Computed values

CoSi2-on-CoSi2(111) thermal ALD (Si-terminated starting surface, CoCl2 pulse, then SiCl4 pulse, then H2 pulse), doses: 10 Pa for 2 s then 100 Pa for 10 s then 100 Pa for 10 s, with 5 s purges; a mean-field microkinetic model on r2SCAN+rVV10//rev-vdW-DF2 (worse than guessing on published processes) (remark: this model missed its lab check; growth from the precursor alone may be false; some by-products' volatility is assumed; saturation is unsure, as dense layers rebuild the surface; no growth of CoSi2, with solid CoCl2 favoured; that may be false, as this functional puts deposition too far uphill; not yet steady); net Co atom uptake per ALD cycle at 100 °C: 0.013 atoms/nm²; net Si atom uptake per ALD cycle at 100 °C: 0.00 atoms/nm²
thermal AB-cycle ALD of CoSi (A = Co2(CO)8, B = Si3H8) on Co/Si-terminated CoSi(100), doses: 10 Pa for 2 s then 100 Pa for 10 s, with 5 s purges; a mean-field microkinetic model on RPBE//rev-vdW-DF2 (worse than guessing on published processes) (remark: this model missed its lab check; growth from the precursor alone may be false; the model has no sink for the precursor's carbon, so any that stays limits growth; unlimited, CVD-like growth from an endless supply of gas, off the film's composition, with solid C favoured); net Co atom uptake per ALD cycle at 100 °C: 42 atoms/nm²; net Si atom uptake per ALD cycle at 100 °C: 83 atoms/nm²; net Co atom uptake per ALD cycle at 200 °C: 30000 atoms/nm²; net Si atom uptake per ALD cycle at 200 °C: 59000 atoms/nm²; net Co atom uptake per ALD cycle at 300 °C: 170000 atoms/nm²; net Si atom uptake per ALD cycle at 300 °C: 340000 atoms/nm²
thermal ALD of cobalt films on Co(0001) from Co2(CO)8, with HCOOH as the second reactant, doses: 10 Pa for 2 s then 100 Pa for 10 s, with 5 s purges; a mean-field microkinetic model on r2SCAN+rVV10//rev-vdW-DF2 (worse than guessing on published processes) (remark: this model missed its lab check; the model has no sink for the precursor's carbon, so any that stays limits growth; unlimited, CVD-like growth from an endless supply of gas, with solid C favoured); net Co atom uptake per ALD cycle at 100 °C: 72 atoms/nm²; net Co atom uptake per ALD cycle at 200 °C: 39000 atoms/nm²; net Co atom uptake per ALD cycle at 300 °C: 170000 atoms/nm²; net Co atom uptake per ALD cycle at 400 °C: 160000 atoms/nm²